First-principles data

PBEsol ΔSCF on HSE06 geometries run on Si(001)/SiO2/Hf0.5Zr0.5O2 stack, O atom (bonded to 1 Hf at 2.02 Å and 2 Zr at 2.16 to 2.23 Å; 1.9 Å into the amorphous Hf0.5Zr0.5O2 from the SiO2/Hf0.5Zr0.5O2 interface nearest the channel's lower face) in a stack (remark: atoms' shifts narrowly missed their lab check; one small model of the interface; a final state kept from drawing electrons into an empty level; includes this model's interface dipole) finished: O 1s core-level shift relative to the mean binding energy inside the amorphous SiO2 on the channel's top face = -1.76 eV, initial-state component of the O 1s binding-energy shift, referenced to the average peak position inside the a-SiO2 on the channel's top surface = -0.36 eV, O 1s CLS, final-state part (ref. mean line inside a-SiO2 on top channel face) = -1.40 eV
HSE06 ΔSCF on r2SCAN geometries run on a-In–Ga–Zn–O with cation ratio In:Ga:Zn = 4:1:1, O atom (neighbours In at 2.14 Å (which has 5 O), In at 2.18 Å (5 O), In at 2.22 Å (4 O), In at 2.23 Å (5 O); 2.48 Å from the defect) at an O vacancy (charge 0; the missing O was bonded to 3 In; nearest metals In at 1.5 Å, In at 1.9 Å, In at 2.9 Å, In at 3.5 Å and In at 3.7 Å) (remark: not checked against measurements; a learned potential made the glass; the structure isn't a minimum in HSE06) finished: ΔE_B(O 1s) with respect to the pristine-film O average = 0.11 eV
r2SCAN ΔSCF run on amorphous HfO2 and amorphous SiO2 between TiN(001) electrodes with 1.7 more O per nm², O atom (bonded to 3 Hf at 2.11 to 2.13 Å; 2.7 Å from the defect's centre; 4.3 Å into the amorphous HfO2 from the electrode's outer plane) at H on O's site (2.1 Å into the amorphous HfO2 from the electrode's outer plane) in a stack (remark: atoms' shifts narrowly missed their lab check; one small model of the interface; the shift's zero is unsure by a few tenths of an eV) finished: O 1s core-level shift (CLS) referenced to the average binding energy 3 to 5.5 Å from the metal in amorphous HfO2 with the defect absent = 0.18 eV
PBEsol ΔSCF on r2SCAN+rVV10 geometries run on Ru(0001) (clean surface), O atom (bonded to N) of intact adsorbed NO, coverage 0.99 per nm² (remark: not checked against measurements) finished: E_B(O 1s) + Φ(adsorbate-free surface) − E_B(O 1s of O bonded to 2 H in gas-phase H2O) = -4.35 eV
HSE06 ΔSCF on r2SCAN geometries run on amorphous phase of InGaZnO4 (3 K/ps quench), O atom (neighbours Ga at 1.84 Å (which has 4 O), Ga at 1.86 Å (4 O), Zn at 2.07 Å (5 O); H at 2.27 Å; 2.27 Å from the defect) at interstitial H (charge -1; as H on metal; nearest metals In at 1.8 Å, Ga at 1.9 Å, Ga at 2.5 Å, Ga at 2.8 Å and In at 3.8 Å) (remark: not checked against measurements; a learned potential made the glass; usually not the lowest form at this charge; includes a lasting rearrangement of the glass; without the cell's charged background, about 0.2 eV higher per unit of positive charge) finished: ΔE_B(O 1s) with respect to the pristine-film O average = -0.09 eV
LAK ΔSCF on r2SCAN geometries run on amorphous In-Zn oxide (In:Zn = 1:1), O atom (neighbours Zn at 1.92 Å (which has 4 O), In at 2.18 Å (6 O), In at 2.23 Å (5 O), In at 2.38 Å (3 O); 3.76 Å from the defect) at an O vacancy (charge 0; the missing O was bonded to 2 In and 1 Zn; nearest metals In at 1.7 Å, Zn at 2.0 Å, In at 2.2 Å, In at 3.1 Å and Zn at 3.8 Å) (remark: not checked against measurements; a learned potential made the glass) finished: ΔE_B(O 1s) with respect to the pristine-film O average = 0.06 eV
PBEsol ΔSCF on HSE06 geometries run on model structure 2 for the SiO2-on-Si(110) system, O atom (bonded to 2 Si at 1.61 Å with an angle of 123°; 3.5 Å from the defect's centre; 0.4 Å into the amorphous SiO2 from the interface) at a Si dangling bond (backed by three Si, a centre of the Pb family) (charge +1; 2.6 Å into the Si from the interface) in a stack (remark: atoms' shifts narrowly missed their lab check; one small model of the interface) finished: ΔE_B(O 1s) referenced to the average line position inside the a-SiO2 layer without the defect = -0.67 eV, initial-state part of ΔE_B(O 1s) w.r.t. the mean E_B of interior sites in amorphous SiO2 with the defect absent = 0.29 eV, core-hole screening part of the oxygen 1s XPS peak shift from the mean position inside the defect-free amorphous SiO2 layer = -0.96 eV
HSE06 ΔSCF run on HfO2/Si(001), O atom (bonded to 3 Hf at 2.10 to 2.14 Å; 3.4 Å from the defect's centre; 2.3 Å into the amorphous HfO2 from the interface) at a Si dangling bond (backed by three Si) with P in place of the Si (charge 0; 0.5 Å into the Si from the interface) in a stack (remark: atoms' shifts narrowly missed their lab check; one small model of the interface) finished: ΔBE (O 1s, same atom, with defect minus without) = -0.02 eV
r2SCAN ΔSCF on r2SCAN+rVV10 geometries run on pristine TiN(100), O atom (bonded to H and C, and to Ti of the surface; donating an H bond to N) of intact adsorbed BuOH, coverage 0.86 per nm² (remark: not checked against measurements; the hole is probably overscreened in this small cell) finished: core-level O 1s binding-energy shift (relative to O bonded to H and C in gaseous BuOH, after adding the adsorbate-free surface's work function) = -1.63 eV, final-state (screening) part of the O 1s shift (relative to O bonded to H and C in gaseous BuOH, after adding the adsorbate-free surface's work function) = -2.85 eV
HSE06 ΔSCF on r2SCAN+rVV10 geometries run on hydrogen-passivated Si(100)-2×1 surface with a single H on every dimer atom, O atom (in C5H9O2; bonded to C, and to Si of the surface; accepting an H bond from O) of reacted acetylacetone (enol) (turned into C5H9O2 (with H from the slab, on Si)), coverage 0.85 per nm² (remark: not checked against measurements; other products may be lower) finished: O 1s core-level shift vs. C-bonded O in gaseous Hacac = -0.91 eV
HSE06 ΔSCF on r2SCAN+rVV10 geometries run on a-HfO2 with OH coverage of 6.7 nm⁻², O atom (bonded to Mo, and to Hf of the surface) of intact adsorbed MoO2Cl2, coverage 0.84 per nm² (remark: not checked against measurements; one small patch, and a learned potential made the glass) finished: O 1s binding energy shift relative to O bonded to Mo in gas-phase MoO2Cl2 = -2.84 eV
RPBE ΔSCF on r2SCAN+rVV10 geometries run on pristine RuAl(110), O atom (in O3Ru; bonded to Ru) of reacted RuO4 (split into O2Ru (on Al and Ru) and 2 × O (on Al and Ru)), coverage 1.00 per nm² (remark: not checked against measurements; other products may be lower) finished: chemical shift of the oxygen 1s binding energy relative to oxygen bonded to ruthenium in RuO4 vapour, corrected by adding the work function of the adsorbate-free surface = -5.25 eV